HSE06 on r2SCAN+rVV10 geometries gives a free-standing (001) film of 2 cation layers cut from α-PbO2-type (Pbcn) SnO2 (indexed on a 4.7 × 5.7 × 5.2 Å cell, bare) (remark: not checked against measurements; the film left that phase as it relaxed, and what it became depends on the search) a surface excess energy per unit area relative to the parent crystal, averaged over both sides of 1.433 J m⁻², a ΔE vs. bulk rutile (P42/mnm) of 1270.2 meV per cation and a vacuum-level difference ΔE_vac between the two sides (absolute value) of 0.00 eV.